Calculated properties

| Compound | Symmetry | System | Functional | Remark | Result |
|---|---|---|---|---|---|
| Y4Nb2In3C3 | C2/c | - | r²SCAN | - | n(Y 4d) per atom summed over filled states 2.0; n(Nb 4d) per atom summed over filled states 3.9; occupied Nb 4d band centre relative to EF -2.55 eV; n(In 5s) per atom summed over filled states 1.2; occupied In 5s band centre relative to EF -5.33 eV; n(In 5p) per atom summed over filled states 2.2 |
| Y(HSeO3)(SeO3)·2H2O | P212121 | - | r2SCAN+rVV10 | - | principal EFG component Vzz at the Y site -2.37 ×10²¹ V/m²; EFG asymmetry parameter η at the Y site 0.43 |
| Ag4ScF7 | C2/m | - | r2SCAN shifted to the HSE06 gap | - | real part of the refractive index for E ∥ b at 589 nm 1.73; refractive index n for 589 nm light polarised at 38° to the c axis 1.75; refractive index at 589 nm for light polarized at 25° to a 1.80 |
| LiCaRhF6 | P-31c | - | r²SCAN | - | n(Rh 4d) per atom summed over filled states 7.1; mean energy of the filled rhodium 4d states measured from the valence band edge -1.76 eV; n(F 2p) per atom summed over filled states 5.7; mean energy of the filled fluorine 2p states measured from the valence band edge -4.18 eV |
| copper antimony diselenide | R3m | - | r2SCAN+rVV10 | - | Sb quadrupolar coupling constant CQ (absolute value) 0.563 MHz; highest zero-field quadrupole resonance frequency of the Sb nuclei 0.169 MHz |
| W5NiIr6 | Immm | 193Ir Mössbauer spectrum | r²SCAN | - | average Mössbauer isomer shift (IS) referenced to iridium metal 0.76 mm/s |
| Hf3MoC4 | R-3m | - | r²SCAN | - | bulk modulus 271 GPa |
| KBiCu2F8 | I422 | - | r²SCAN | - | distance between the nearest copper and fluorine atoms 1.89 Å; distance between the nearest bismuth and fluorine atoms 2.36 Å; distance between the nearest potassium and fluorine atoms 2.63 Å |
| BaSr3Bi4O12 | P1 | - | r²SCAN | - | electron effective mass m* along a direction tilted 28° from the reciprocal axis a* 0.29 mₑ; electron effective mass at 7° from the b axis 0.48 mₑ; electron mass 8° off the [101] direction 0.54 mₑ |
| pentasodium triphosphate | C2/c | - | r²SCAN | - | K/G 2.03; longitudinal wave speed cL 5.61 km s⁻¹; vt 3.06 km s⁻¹; Debye velocity 3.41 km s⁻¹; Debye temperature 431 K; minimum lattice thermal conductivity κ_min 1.2 W/mK |
| Tl3VSe2S2 | Fmm2 | - | r2SCAN+rVV10 | - | electron effective mass along [010] 1.6 mₑ; me*[001] 1.9 mₑ; electron effective mass along [100] 2.3 mₑ |
| Sr2(PO4)I | P21/c | - | r²SCAN | - | elastic constant C46 -8.2 GPa |
| SrIrSi3 | I4mm | - | r²SCAN | - | ratio of absorption cross-section to particle volume for a small sphere suspended in water at wavelengths of 400 to 700 nm 19 μm²/μm³; ratio of absorption cross-section to particle volume for a small sphere suspended in water at wavelengths of 700 to 1350 nm 4.7 μm²/μm³ |
| Ca2ZnP | Amm2 | - | r²SCAN | - | enthalpy of formation -0.84 eV atom⁻¹ |
| BaNd2Sc2O7 | P42/mnm | - | HSE | 4f levels left out | computed lowest direct bandgap 5.28 eV |
| CaCuZn6 | P4/mmm | - | r²SCAN | - | ħω_p (intraband, unscreened) 6.96 eV; minimum unscreened ħω_p over polarizations 6.09 eV; lowest-energy plasmon 11.55 eV; −Re(ε)/Im(ε) at a wavelength of 633 nm 2.3; αs (opaque sample) 18 %; T_lum (film thickness 10 nm) 32 % |
| YGa6 | P4/nbm | - | r²SCAN | - | resistivity–mean free path product along the worst axis 52.4 ×10⁻¹⁶ Ω m² |
| lithium chlorosulfate | C2/m | - | r2SCAN+rVV10 shifted to the HSE06 gap | - | RI (long-wavelength limit) 1.58; electronic part of the relative permittivity (εel) 2.51; refractive index at 589 nm 1.60; zero-frequency electronic birefringence Δn(0) 0.126; birefringence (λ = 589 nm) 0.137; Abbe number Vd 59 |
| barium metasilicate | P-1 | - | r²SCAN | - | n(Ba 5p) per atom summed over filled states 5.9; mean energy of the filled barium 5p states measured from the valence band edge -10.12 eV; n(Si 3p) per atom summed over filled states 0.9; mean energy of the filled silicon 3p states measured from the valence band edge -3.93 eV; n(O 2p) per atom summed over filled states 5.3; mean energy of the filled oxygen 2p states measured from the valence band edge -2.13 eV |
| Ca3ScHf2As6 | C2/m | - | r²SCAN | - | computed energy band gap 0.00 eV |
| K2Cu2TeO6 | C2/m | - | r²SCAN | - | Cu-site μ_spin magnitude (incl. SOC) 0.65 μB |
| Y2RhIr | Fm-3m | - | r²SCAN | - | Y-4d N(EF) per eV per Y atom 0.18; Rh-4d N(EF) per eV per Rh atom 0.54; Ir-5d N(EF) per eV per Ir atom 0.28 |
| Na2Cu2MnTe4 | C2/m | - | r²SCAN | - | principal EFG component Vzz at the Na site 0.25 ×10²¹ V/m²; EFG asymmetry parameter η at the Na site 0.71; Na quadrupolar coupling constant CQ (absolute value) 0.618 MHz; highest zero-field quadrupole resonance frequency of the Na nuclei 0.334 MHz; principal EFG component Vzz at the Cu site 1.83 ×10²¹ V/m²; EFG asymmetry parameter η at the Cu site 0.82 |
| Ni7In2GaAs2 | C2/m | - | r²SCAN | - | interband imaginary permittivity ε″ at 0.5 eV 94; interband imaginary permittivity ε″ at 0.75 eV 75; interband imaginary permittivity ε″ at 1 eV 56; interband imaginary permittivity ε″ at 1.25 eV 46; interband imaginary permittivity ε″ at 1.5 eV 31; interband imaginary permittivity ε″ at 2 eV 19 |
| TiRhPdSn | I-4m2 | - | r²SCAN | - | elastic constant C11 227 GPa; elastic constant C12 137 GPa; elastic constant C13 160 GPa; elastic constant C33 238 GPa; elastic constant C44 71.6 GPa; elastic constant C66 63.2 GPa |
| Sr2HIO6 | P1 | - | r²SCAN | - | DOS effective mass md* of the conduction band 0.63 mₑ; NC (300 K) 1.3e+19 per cm³; splitting between the lowest and second-lowest conduction bands 3.35 eV; hole eff. mass 5.4 mₑ; valence band DOS mass 10 mₑ; effective valence band density of states (300 K) 8.4e+20 per cm³ |
| LaPd2Al | Pnma | - | r²SCAN | - | ratio of absorption cross-section to particle volume for a small sphere suspended in water at wavelengths of 400 to 700 nm 18 μm²/μm³; ratio of absorption cross-section to particle volume for a small sphere suspended in water at wavelengths of 700 to 1350 nm 5.3 μm²/μm³ |
| Sr3Pt2Bi4 | C2/m | - | r2SCAN+rVV10 | - | interband imaginary permittivity ε″ at 3 eV 11; interband imaginary permittivity ε″ at 5 eV 8.1 |
| Er2Ni2Al | Immm | - | r²SCAN | metallic, and in good metals electrons carry most of the heat | K/G 2.48; longitudinal wave speed cL 4.21 km s⁻¹; vt 2.16 km s⁻¹; Debye velocity 2.42 km s⁻¹; Debye temperature 275 K; minimum lattice thermal conductivity κ_min 0.69 W/mK |
| Ba2Zn2P2O | C2/m | - | r²SCAN | - | DOS effective mass md* of the conduction band 0.43 mₑ; NC (300 K) 7.1e+18 per cm³; splitting between the lowest and second-lowest conduction bands 1.11 eV; hole eff. mass 0.82 mₑ; valence band DOS mass 0.92 mₑ; effective valence band density of states (300 K) 2.2e+19 per cm³ |
| Y3Mg3PtCuGa | P-6 | - | r²SCAN | - | ratio of absorption cross-section to particle volume for a small sphere suspended in water at wavelengths of 400 to 700 nm 22 μm²/μm³; ratio of absorption cross-section to particle volume for a small sphere suspended in water at wavelengths of 700 to 1350 nm 5.5 μm²/μm³ |
| La3NiIn11 | P4/mmm | - | r²SCAN | - | R at λ = 450 nm 66 %; R at λ = 550 nm 70 %; R at λ = 633 nm 70 %; R at λ = 650 nm 70 % |